First-principles data

PET-OMAD-S (machine-learned potential) gives S substituting for Se (S_{Se}) (next to 2 In, 1 Sb and 1 Se) in InSbSe₄ (P2/m) (1 of 16 replaced) (remark: doubtful: it includes the strain energy of another functional's geometry) a substitution energy E_sub of -0.03 eV. r²SCAN predicts that Sb substituting for vanadium (Sb_{V}) (12-fold site) in V₃B₂ (P4/mbm) (1 of 18 replaced) has a substitution energy E_sub of 2.91 eV. r²SCAN gives Cd substituting for In in In2Se (P-3m1) (1 in 18) a substitution energy E_sub of -0.07 eV. PBEsol gives Cd substituting for Ag (Cd_{Ag}) (site 2 of 2) in Ba₂Ag₂Se₃ (P1̄) (1 of 8 replaced) a substitution energy E_sub of 0.54 eV.